Computed values

Within r²SCAN, ScRhSi (P-62m) is found to have a ΔEf of -1.14 eV per atom.

Ca2SnI6 (P-31m) was studied in r2SCAN+rVV10, where its energy above the convex hull equals 0.0 meV atom⁻¹, its cohesive energy (E_coh) equals 3.25 eV per atom, its calculated density equals 4.38 g cm⁻³ and its ΔEf with SOC equals -1.388 eV per atom.

Within r²SCAN, Li4NpTa3N8 (R-3m) is found to have an abs(m_spin) on Np (SOC) of 1.51 μB and a total spin moment (SOC included) of 1.87 μB per formula unit.

CaAg2SiF8 (P2/m) was studied in r²SCAN, where its minimum silicon–fluorine bond distance d_min equals 1.67 Å, its minimum calcium–fluorine bond distance d_min equals 2.18 Å and its minimum silver–fluorine bond distance d_min equals 2.35 Å.